DFT results

Na2SVO4F3 [P-1, no. 2], neutral vacancy on the Na sublattice (v(Na)) (next to 2 F and 5 O), 44-atom cell / HSE06 (remark: doubtful: the run may have ended in a false, metastable or unconverged electronic or spin state) / theoretical width of the largest electronic gap close to E_F: 1.971 eV / theoretical HOMO-LUMO energy gap ΔE_HL: 0.000 eV / maximum spin magnetic moment on a single atom: 1.541 μ_B
FeCoNi3 [Cmcm, no. 63] / BEEF-vdW / total magnetic moment per atom: 1.23 Bohr magnetons per atom
In6GaNAs6 [Cm, no. 8], neutral In on the As site (In(As)) (site 3 of 6), 42-atom cell, from the pure elements / LDA (remark: doubtful: it includes the strain energy of another functional's geometry) / E_form: 1.93 eV
chalcopyrite silver indium diselenide, In-site Hg (Hg(In)), 1 in 10 / optB86b-vdW (remark: doubtful: it includes the strain energy of another functional's geometry) / substitutional energy: 1.45 eV
Pt7Ag2 [P-31m, no. 162] / HSE06 (remark: doubtful: it includes the strain energy of another functional's geometry) / formation energy: 0.00 eV/atom
ordered Sn3AsSe1.5S0.5 [P-1, no. 2], neutral vacancy on the Se sublattice (V(Se)) (site 2 of 2), 36-atom cell, from the pure elements / r2SCAN / E_form: 1.00 eV
fluorite-type PtSn2 [Fm-3m], Lu substituting for Sn, 1 in 16 / PBEsol / DOS within ~0.4 eV of E_F: 0.357 states/eV per atom
(100)-oriented ordered In0.8Ga0.2P0.8As0.2 surface [Imm2, no. 44], 6.2 Å film / HSEsol / E_vac − E_CBM: 4.54 eV
ordered In0.5Ga0.5SeTe [P1, no. 1] / HSE06 (remark: doubtful) / harmonic mean of the directional hole effective masses: 0.415 mₑ
CsCl-type TiRu, Ti-site Er (Er(Ti)), 1 in 16 / PBEsol+DMFT / largest screened d-shell local moment in the paramagnetic phase: 0.054 μ_B / highest instantaneous on-site magnetic moment of the d electrons: 1.557 μ_B
ZrPdSi [P31m, no. 157], Si-site Ga (Ga(Si)) (next to 6 Pd and 3 Zr), 1 in 9 / PBEsol / substitutional energy: 0.64 eV
MgV2O6 [C2/m], Zn substituting for V, 1 in 6 / DD-r²SCANH (remark: doubtful) / theoretical width of the largest electronic gap close to E_F: 2.630 eV
La3Au8In3 [P-1], neutral Au-on-La antisite (17-fold site), 28-atom cell, from the pure elements / HSE06 (remark: doubtful: it includes the strain energy of another functional's geometry) / E_form: 3.37 eV
Zr3Ti3SiAs2 [P31m], P substituting for As, 1 in 6 / r2SCAN / a: 6.942 Å / c: 3.768 Å / average bond length at the dopant site (9 nearest neighbors): 2.749 Å / change in cell volume per atom: -0.775 %
(100)-oriented CuZn2Al surface [I4/mmm, no. 139], 7.5 Å film / PBEsol / workfunction: 4.50 eV
copper(I) tetracyanoborate [P-43m, no. 215], Cu-site Pt (Pt(Cu)), 1 in 4 / PET-OMat-S+D3(BJ) (machine-learned potential) / substitutional energy: 1.47 eV
Fe4AlSi3 [P4/mmm], neutral Si vacancy (site 2 of 3), 32-atom cell, from the pure elements / HSE06 (remark: doubtful: it includes the strain energy of another functional's geometry) / E_form: 5.27 eV
(010)-oriented Cu2CdSiSe3Te surface [Cm, no. 8], 8.2 Å film / SOGGA / theoretical band gap: 1.42 eV
Ti4TaAl5 [P4/mmm, no. 123] / SevenNet-l3i5 (machine-learned potential) (remark: without LO-TO splitting) / maximum zone-center phonon frequency (no LO-TO splitting): 316 cm-1
Ca2Rh3Pt [R-3m, no. 166] / rev-vdW-DF2 / DOS within ~0.4 eV of E_F: 0.860 states/eV per atom
Sn4SO2Se3Te2 [Pm, no. 6] / r²SCAN+rVV10 / average distance d_avg from S to the 3 nearest atoms: 2.562 Å / average distance d_avg from O to the 3 nearest atoms: 2.193 Å
BaCu3S3 [R-3], P substituting for S, 1 in 12 / PBEsol / substitutional energy: 1.30 eV
TaMnPt2 [I4/mmm, no. 139] / PET-OMat-S (machine-learned potential) / shear modulus (VRH average): 107.8 GPa / Hill-averaged Young's modulus: 273.9 GPa / C11: 269.4 GPa / C12: 147.9 GPa / C13: 152.4 GPa / C33: 372.1 GPa
La2Pd3AuSb4 [C222, no. 21], Sb-site Pb (Pb(Sb)) (site 2 of 3), 1 in 12 / HSE06 / DOS within ~0.4 eV of E_F: 0.313 states/eV per atom